Simulation summary

We ran optB88-vdW on tellurium substituting for selenium in Bi2 Pt3 Se2 in #199 (1 in 8) and found that its D(E) averaged from about 0.4 eV below to about 0.4 eV above E_F is 0.279 states/eV per atom. We ran mBEEF on bromine substituting for oxygen in Ba1 O4 Sc2 in #141 (1 in 16) and found that its calculated maximum gap around the Fermi energy is 2.844 eV and its calculated energy gap between occupied and unoccupied states is 0.750 eV. When a neutral arsenic-site vacancy in ordered MnP₀.₅As₀.₅ in #31 (32-atom cell) is calculated with DFT (PBEsol), the D(E) averaged from about 0.4 eV below to about 0.4 eV above E_F is 0.650 states/eV per atom, the near-E_F spin polarization is -28.32 %, the total magnetic moment per cell is 26.61 μB and the maximum local spin moment is 2.482 μB. When Ge1 Sb2 Se1 Te3 in #6 is calculated with r²SCAN+rVV10, the unit cell dimension a is 7.229 Å, the b-axis lattice constant is 4.188 Å, the length of lattice vector c is 14.06 Å, the crystal density is 6.165 g/cm^3, the mean NN distance is 2.899 Å and the conventional unit cell angle β is 100.2 deg. When tungsten substituting for niobium in niobium digermanide (NbGe₂) in #153 (1 in 9) is calculated with r2SCAN meta-GGA, the substitution energy E_sub is 1.54 eV. We ran HSE06+D3 on ZrSn3S8 in P3m1 and found that its unit cell dimension a is 3.652 Å and its length of lattice vector c is 24.39 Å. When La2NiTiO6 in P21/c is calculated with optPBE-vdW (remark: doubtful: it includes the strain energy of another functional's geometry), the ΔH_f is -3.11 eV/atom. We ran r2SCAN meta-GGA on CsCdBr2Cl in P4/mmm and found that its crystal density is 4.514 g/cm^3, its mean NN distance is 2.928 Å, its average distance between Cl and its 2 nearest neighbours is 2.633 Å and its average distance between Br and its 2 nearest neighbours is 2.774 Å.